Simulation summary

Formula, System, Theory, Remark, Thermodynamic charge-state transition energy (+4/+3) measured from the valence band top of amorphous InGaZn4O7 [eV], (+4/+3) charge transition level below the CBM of amorphous InGaZn4O7 [eV], Thermodynamic charge-state transition energy (+4/+3) measured from the valence band top of amorphous HfO2 [eV], (+4/+3) charge transition level below the CBM of amorphous HfO2 [eV], Thermodynamic charge-state transition energy (+3/+2) measured from the valence band top of amorphous InGaZn4O7 [eV], (+3/+2) charge transition level below the CBM of amorphous InGaZn4O7 [eV]
interstitial Ag near the interface of amorphous HfO2 on amorphous InGaZn4O7, "3.7 Å into the amorphous InGaZn4O7 from interface 2, bonded to 4 O at charge +5, bonded to 3 O + 3 Zn at charge +1", HSE, one site in one model; a metastable level; the glass itself may hold the carrier; includes a wider rearrangement of the stack; involves a charge at which the stack's own anions bond to each other; the defect moves or rebonds away from this site; its depth differs with its charge, 0.81, 1.67, 0.83, 4.72, 1.52, 0.95